{"compound": "K2ZrGe2O7", "space_group": "C2/c, no. 15", "method": "HSE", "calculated electronic band gap [eV]": 5.98}
{"compound": "Li3CuAl2O4F2", "space_group": "P63/mmc, no. 194", "method": "HSE", "calculated electronic band gap [eV]": 4.07}